{"formula": "AuYMg2", "sg": "Cmcm, No. 63", "case": "(100) face, slab thickness = 10.9 Å", "xc": "PET-OMAD-S (machine-learned potential)", "surface formation energy [J m-2]": 1.05}
{"formula": "GaIn2As2Sb", "sg": "P-3m1, No. 164", "case": "(10-10) face, slab thickness = 10.2 Å", "xc": "PET-OMat-S (machine-learned potential)", "surface formation energy [J m-2]": 0.16}
{"formula": "CaNi2In2", "sg": "C2/m", "case": "(110) surface, 11.1 Å film", "xc": "r2SCAN", "surface formation energy [J m-2]": 1.08}
{"formula": "Ni3Pt2Co2", "sg": "C2/m, No. 12", "case": "(100) face, slab thickness = 4.0 Å", "xc": "PBEsol+SOC", "surface formation energy [J m-2]": 2.62}
{"formula": "Al2GaP2Sb", "sg": "Cm, No. 8", "case": "(010) face, slab thickness = 10.0 Å", "xc": "r2SCAN", "surface formation energy [J m-2]": 0.76}
{"formula": "Al5Ni2Nb", "sg": "I4/mmm, No. 139", "case": "(100) face, slab thickness = 5.9 Å", "xc": "MACE-MPA-0 (machine-learned potential)", "surface formation energy [J m-2]": 1.73}
{"formula": "Al5Rh4Ru", "sg": "P4/mmm, No. 123", "case": "(110) face, slab thickness = 8.4 Å", "xc": "r2SCAN+SOC", "remark": "doubtful: it includes the strain energy of another functional's geometry", "surface formation energy [J m-2]": 2.24}
{"formula": "RhPdAs", "sg": "P4/nmm", "case": "(100) surface, 3.9 Å film", "xc": "PBEsol", "surface formation energy [J m-2]": 1.38}